{"formula": "tetragonal Ruddlesden-Popper Sr3Hf2O7", "case": "-1.6% (001) biaxial strain", "xc": "r²SCAN", "direction-averaged hole mass mh (harmonic mean) [m_0]": 1.426, "strain energy [meV/atom]": 8.150, "direction-averaged in-plane stress σip (positive for tension) [GPa]": -5.760}
{"formula": "rhombohedral ScAl3O6", "sg": "R-3", "xc": "PBEsol", "remark": "doubtful", "direction-averaged hole mass mh (harmonic mean) [m_0]": 1.352}
{"formula": "antifluorite Li2Te", "sg": "Fm-3m", "case": "at 0.5 GPa", "xc": "r²SCAN+D3(BJ)", "direction-averaged hole mass mh (harmonic mean) [m_0]": 0.483}
{"formula": "cubic perovskite YAlO3", "xc": "PBEsol", "direction-averaged hole mass mh (harmonic mean) [m_0]": 0.728, "G_VRH [GPa]": 146.9, "E_VRH [GPa]": 358.6, "elastic stiffness constant C11 [GPa]": 401.2, "elastic stiffness constant C12 [GPa]": 120.2}
{"formula": "cubic SrZrO3", "case": "+3% equibiaxial strain in (111), other strain components zero", "xc": "PBEsol", "direction-averaged hole mass mh (harmonic mean) [m_0]": 1.317, "strain energy [meV/atom]": 26.60, "direction-averaged in-plane stress σip (positive for tension) [GPa]": 9.999}
{"formula": "alpha-PbO", "xc": "r²SCAN+D3(BJ)", "direction-averaged hole mass mh (harmonic mean) [m_0]": 2.812}
{"formula": "trigonal CsNaSeO4", "sg": "P-3m1", "xc": "optB88-vdW", "remark": "doubtful", "direction-averaged hole mass mh (harmonic mean) [m_0]": 4.292}
{"formula": "rhombohedral In2SeS", "sg": "R3m", "xc": "SCAN", "direction-averaged hole mass mh (harmonic mean) [m_0]": 0.218}
{"formula": "h-BN", "sg": "P63/mmc", "xc": "r²SCAN+rVV10", "remark": "doubtful", "direction-averaged hole mass mh (harmonic mean) [m_0]": 1.009}
{"formula": "cubic Sr2TiSnO6", "sg": "Fm-3m", "xc": "vdW-DF-C09", "remark": "doubtful", "direction-averaged hole mass mh (harmonic mean) [m_0]": 1.121}
{"formula": "SnSi4C5", "sg": "P3m1", "xc": "GFN1-xTB (tight binding)", "direction-averaged hole mass mh (harmonic mean) [m_0]": 1.204, "G_VRH [GPa]": 121.8, "E_VRH [GPa]": 303.7, "elastic stiffness constant C11 [GPa]": 400.4, "elastic stiffness constant C12 [GPa]": 125.6}
{"formula": "hexagonal WSeS", "sg": "P-6m2", "case": "-1.2% (0001) biaxial strain", "xc": "PBE+D3(BJ)", "direction-averaged hole mass mh (harmonic mean) [m_0]": 0.901, "strain energy [meV/atom]": 4.584, "direction-averaged in-plane stress σip (positive for tension) [GPa]": -3.301}
{"formula": "monoclinic GeSi3O8", "sg": "C2", "xc": "optB88-vdW", "direction-averaged hole mass mh (harmonic mean) [m_0]": 2.456}
{"formula": "KLaHfTiO6", "sg": "F-43m", "xc": "r²SCAN", "remark": "doubtful", "direction-averaged hole mass mh (harmonic mean) [m_0]": 1.310}
{"formula": "HgBr", "sg": "I4/mmm", "case": "+1.6% uniaxial strain along [100]", "xc": "optB88-vdW", "direction-averaged hole mass mh (harmonic mean) [m_0]": 0.674}
{"formula": "CdSiCS", "sg": "P3m1", "xc": "LDA", "direction-averaged hole mass mh (harmonic mean) [m_0]": 0.422}
{"formula": "trigonal PbMgSe2", "sg": "P3m1", "case": "lattice fixed to that of PbCdSe2", "xc": "LDA", "direction-averaged hole mass mh (harmonic mean) [m_0]": 0.820}
{"formula": "Al6P5As", "sg": "P3m1", "case": "at 2 GPa", "xc": "PBEsol+D3", "direction-averaged hole mass mh (harmonic mean) [m_0]": 0.383}
{"formula": "Ca2AsCl", "sg": "P3m1", "xc": "PBEsol", "remark": "doubtful", "direction-averaged hole mass mh (harmonic mean) [m_0]": 0.989}
{"formula": "tetragonal Si2C3", "sg": "I-4m2", "case": "under uniaxial strain of -1.2% in the [001] direction", "xc": "GFN1-xTB (tight binding)", "remark": "doubtful", "direction-averaged hole mass mh (harmonic mean) [m_0]": 0.943}
{"formula": "monoclinic P4S5", "sg": "P21/m", "case": "sheared by +3.6% between the [100] and [010] axes", "xc": "LAK", "remark": "doubtful", "direction-averaged hole mass mh (harmonic mean) [m_0]": 1.512}
{"formula": "monoclinic CaBaO4", "sg": "P21/c", "xc": "PBEsol+D3", "remark": "doubtful", "direction-averaged hole mass mh (harmonic mean) [m_0]": 1.118}
{"formula": "trigonal Ge2As2Te5", "sg": "P-3m1", "case": "+0.8% (0001) biaxial strain", "xc": "rSCAN", "remark": "doubtful: the gap is so narrow that the bands may be inverted", "direction-averaged hole mass mh (harmonic mean) [m_0]": 0.103}
{"formula": "rhombohedral MgCdGeSiO6", "sg": "R3", "xc": "r²SCAN+rVV10", "direction-averaged hole mass mh (harmonic mean) [m_0]": 1.989}